Task: estimate the r2SCAN-D4//ωB97X-D3(BJ) result for e + ZnFCl → Cl + ZnF+ + 2e (dissociative ionization, gas phase) (remark: not checked against measurements).
Answer: thermochemical threshold energy at 0 K 14.01 eV

Task: estimate the HSE06 result for a chlorine atom occupying an oxygen lattice site (Cl_O) in alpha-quartz germanium oxide.
Answer: distance from the Cl atom to its nearest neighbour, Ge (charge +1) 2.10 Å, displacement of the Cl atom from the lattice site (charge +1) 0.36 Å, distance from the Cl atom to its nearest neighbour, Ge (charge -1) 2.33 Å and displacement of the Cl atom from the lattice site (charge -1) 1.53 Å

Task: estimate the r²SCAN result for O-site N with added H close to the a-HfO2/a-InGaZn4O7 interface (2.7 Å into the amorphous InGaZn4O7 from interface 1) (remark: one site in one model; includes a wider rearrangement of the stack; the passivant doesn't stay bonded at the defect; not checked against measurements).
Answer: binding energy (positive if bound) relative to interstitial H 5.8 Å into the amorphous InGaZn4O7 (Fermi level at the VBM of amorphous InGaZn4O7) 0.58 eV

Task: estimate the ωB97M-V/SMD//B3LYP-D4 result for the aqueous cleavage of the Si-O bond of Si(OH)3-OSiH3 (a cluster model of SiO2) by water (helped by acetic acid) (3 further explicit waters, etchant at 1 mol/L, associative path) (remark: this method missed its lab check; the change with temperature is unreliable).
Answer: Gibbs energy barrier at 80 °C (largest rise from the reactants or any minimum reached first) 91.1 kJ/mol and log10 of the Eyring rate per bond in s⁻¹ (80 °C, 1 mol/L of etchant) -0.6

Task: estimate the transition-state theory on r2SCAN+rVV10 result for the reaction O-H* + SiMe3(NHSiMe3) → O-SiMe3* + SiMe3(NH2) (SiMe3(NHSiMe3) = hexamethyldisilazane) on amorphous SiO2 with 4.1 OH per nm² (1.45 nm² cell, gas at 10 Pa) (remark: this method missed its lab check on sticking probabilities; one patch of a glass that a learned potential made; the reference surface relaxed to a lower form; the slab has a lower form).
Answer: log10 of the net rate per site in s⁻¹, ignoring competing reactions (150 °C) 1.9, log10 of the net rate per site in s⁻¹, ignoring competing reactions (250 °C) 0.9, log10 of the net rate per site in s⁻¹, ignoring competing reactions (350 °C) 0.2 and log10 of the net rate per site in s⁻¹, ignoring competing reactions (450 °C) -0.3

Q: What does HSE06 on r2SCAN+rVV10 geometries give for 2H-WS2 (P63/mmc) with Ta on 4.17% of the W sites (7.7×10²⁰ cm⁻³) (bulk layered crystal, periodic array of neutral dopants, at the undoped r2SCAN+rVV10 lattice, no spin-orbit coupling) (remark: not checked against measurements)?
A: The band velocity relative to the undoped band's (corrected for the array's band folding, at the Fermi surface) is 1.01, the spectral weight kept by the unfolded band (at the Fermi surface) is 89 %, the share of the band on Ta (at the Fermi surface) is 5.7 % and the share of the band on the replaced atom before doping (at the Fermi surface) is 2.9 %.

Task: estimate the PBEsol result for a 5-atom copper cluster on oxygen-covered Ru(0001) (1/4 monolayer, hcp hollows, 2×2) (unreacted with the surface) (remark: the same calculation in r2SCAN+rVV10 missed its lab check; rests on an intact structure that is metastable against reacting with the surface).
Answer: energy of the heaped or upright form less the flat-lying form 0.61 eV

Task: estimate the r²SCAN result for cubic iridium (Fm-3m, no. 225) (in uniaxial strain normal to (110), lateral lattice held) (remark: not checked against measurements; approximate; only a few wavevectors were tested).
Answer: true stress at the first instability (by a soft phonon) 39.9 GPa and engineering tensile strain at the first instability 9.2 %

Task: estimate the rev-vdW-DF2 on r2SCAN+rVV10 geometries result for single Au atom on freestanding monolayer 1H-MoS2 with a V_Mo defect (remark: not checked against measurements; leaving the opening costs more).
Answer: barrier to pass through the sheet from where it lands 0.07 eV and barrier to pass through the sheet from its deepest site 0.11 eV

Q: What does LDA on r2SCAN+rVV10 geometries give for a substrate-free HfO2 film with a thickness of 12 cation layers, cut parallel to the (101) plane of the polar Pca21 crystal (polar axis c, bare) (remark: not checked against measurements)?
A: The energy of the crystal that it was cut from relative to the bulk monoclinic (P21/c) phase is 48.6 meV per cation.

Task: estimate the r2SCAN + Boltzmann transport with electron-phonon scattering result for orthorhombic molybdenum diphosphide (Cmc2_1, no. 36) (axes a < c < b) (remark: this method missed its lab check on Hall coefficients for a constant mean free path; so anisotropic that a polycrystal's value can lie far from the mean).
Answer: ordinary weak-field Hall coefficient at 295 K (negative if electron-like) (field along a) -33.4 ×10⁻¹⁰ m³/C, ordinary weak-field Hall coefficient at 295 K (negative if electron-like) (field along b) -6.86 ×10⁻¹⁰ m³/C, ordinary weak-field Hall coefficient at 295 K (negative if electron-like) (field along c) -28.8 ×10⁻¹⁰ m³/C, ordinary weak-field Hall coefficient at 295 K (negative if electron-like) (averaged over directions) -23.0 ×10⁻¹⁰ m³/C and phonon-limited Hall mobility at 295 K (from the means over directions) 58 cm²/(V s)

Q: What does HSE06 give for interstitial H in BN (F-43m) (remark: not checked against measurements)?
A: The highest stable charge is 1 e and the lowest stable charge is -1 e.

Q: What does harmonic transition-state theory on optB88-vdW//rev-vdW-DF2 give for the step in which adsorbed MoH2 and adsorbed H react to give adsorbed MoH and adsorbed H2 on Mo(110) (remark: the same calculation in rev-vdW-DF2 missed its lab check on barriers; only an estimate, as no saddle converged)?
A: The log10 of the forward rate constant in s⁻¹ (200 °C, per site at unit coverages) is 1.1, the log10 of the forward rate constant in s⁻¹ (300 °C, per site at unit coverages) is 3.3, the log10 of the forward rate constant in s⁻¹ (400 °C, per site at unit coverages) is 4.9 and the log10 of the backward rate constant in s⁻¹ (300 °C, per site at unit coverages) is 11.8.

Task: estimate the binary-encounter-Bethe (BEB) theory on Hartree-Fock orbitals with an ωB97M-V threshold result for gaseous CF2ClCF2Cl (name: 1,2-dichlorotetrafluoroethane) (remark: not checked against measurements).
Answer: total electron-impact ionization cross section at 15 eV 0.442 Å², total electron-impact ionization cross section at 20 eV 2.10 Å², total electron-impact ionization cross section at 30 eV 5.65 Å², total electron-impact ionization cross section at 50 eV 9.61 Å², total electron-impact ionization cross section at 70 eV 11.1 Å² and total electron-impact ionization cross section at 100 eV 11.6 Å²

Task: estimate the binary-encounter-Bethe (BEB) theory on Hartree-Fock orbitals with an ωB97M-V threshold result for gaseous AlMe2(CH2Ph) (name: (benzyl)dimethylaluminium) (remark: not checked against measurements).
Answer: peak total electron-impact ionization cross section 24.1 Å² and electron energy at the peak of the ionization cross section 71 eV

Task: estimate the scalar-relativistic ωB97M-V result for an isolated neutral Ar–Xe atom pair (lowest electronic state found, head-on collision, by centre-of-mass energy) (remark: the same calculation in r2SCAN missed its lab check on noble gases' repulsion below 80 eV).
Answer: distance of closest approach (at 1000 eV) 0.602 Å and distance of closest approach (at 3000 eV) 0.4066 Å

Q: What does HSE06 give for Ga on Si's site next to a vacancy of Si in diamond cubic Si (Fd-3m) (charge 0, spin 1/2, about Cs symmetry, nucleus: Si with 3 Si at 2.34 to 2.35 Å, with the most spin) (remark: the isotropic part lacks core polarization)?
A: The isotropic ²⁹Si hyperfine coupling a is -307 MHz and the axial ²⁹Si hyperfine coupling b (A∥ = a + 2b) is -54.9 MHz.

Task: estimate the r2SCAN ΔSCF on r2SCAN+rVV10 geometries result for an O atom (in C2F3O2; bonded to C; accepting 2 H bonds from O) of the adsorbed product of the step OH* + CF3COOH → O2CCF3* + H2O on hydroxylated (111) surface of MgO with a bridging OH coverage of 13.1 nm⁻² (coverage 1.09 per nm²) (remark: not checked against measurements; the product may have lower forms).
Answer: initial-state part of the O 1s shift (relative to O bonded to C in gaseous CF3COOH) -2.56 eV

Q: What does r2SCAN + T-matrix and Boltzmann transport give for Hf on In's site in ZnInGaO4 (R3m) (ordered model, charge +1, no free-carrier scattering, 1e20 defects/cm³) (remark: this method missed its lab check on dopants that give free carriers; the defect's scattering is probably a little low; the real, disordered material conducts heat much less well)?
A: The mean phonon-defect scattering rate from the force-constant change alone (0.5 THz) is 0.0032 ns⁻¹, the mean phonon-defect scattering rate from the force-constant change alone (1 THz) is 0.052 ns⁻¹, the mean phonon-defect scattering rate from the force-constant change alone (1.5 THz) is 8.0 ns⁻¹, the mean phonon-defect scattering rate from the force-constant change alone (2 THz) is 0.94 ns⁻¹, the mean phonon-defect scattering rate from the force-constant change alone (3 THz) is 29 ns⁻¹ and the mean phonon-defect scattering rate from the force-constant change alone (4 THz) is 32 ns⁻¹.

Task: estimate the r²SCAN result for a vacancy–hydrogen defect pair (V_Al–H_i) in w-aluminum nitride (charge 0, Cs symmetry, local vibrational mode: the 2nd highest of 3, a bend or wag of H across its bond to N) (remark: the ground state's spin is unsure).
Answer: share of the mode's kinetic energy (on the defect's H) 0.84, share of the mode's kinetic energy (on an N 1.03 Å from the defect's H) 0.11 and angle of the motion from the c axis (for the defect's H) 73 degrees

Task: estimate the ωB97X-D3(BJ) result for gaseous IrH(PF3)3 (name: hydridotris(trifluorophosphine)iridium).
Answer: zero-point energy 1.097 eV

Task: estimate the scalar-relativistic Hartree-Fock result for an isolated neutral Ar–Kr atom pair (lowest electronic state found, classical scattering by the repulsive part of the potential, by centre-of-mass energy) (remark: the same calculation in r2SCAN missed its lab check on noble gases' repulsion below 80 eV).
Answer: momentum-transfer cross section (at 100 eV) 4.55 Å², momentum-transfer cross section (at 300 eV) 2.53 Å², momentum-transfer cross section (at 1000 eV) 1.18 Å² and momentum-transfer cross section (at 3000 eV) 0.563 Å²

Q: What does HISS give for the N-for-O substitution in amorphous Ga-Zn oxide with 2 Ga to every 1 Zn (at an O site originally bonded to Ga at 1.83 Å, Ga at 1.94 Å, Zn at 2.09 Å) (remark: a learned potential made the glass; not checked against measurements, and a related check on crystals missed; a single hole may be bound too weakly; one site in one model)?
A: The transition level below conduction band (0/-1) is 1.71 eV and the transition level above valence band (0/-1) is 2.54 eV.

Q: What does r²SCAN give for In at the Σ3 (112)[1-10] symmetric tilt grain boundary in fcc Cu (substituting on the most open Cu site, one solute atom per 0.63 nm²) (remark: this method missed its lab check)?
A: The segregation energy from a substitutional site in bulk Cu (negative if bound) is -0.35 eV.